compound; system; method; ground-state 2S + 1 value
gaseous BaCl⁻; anion of: barium monochloride; ωB97M-V//ωB97X-D3(BJ); 1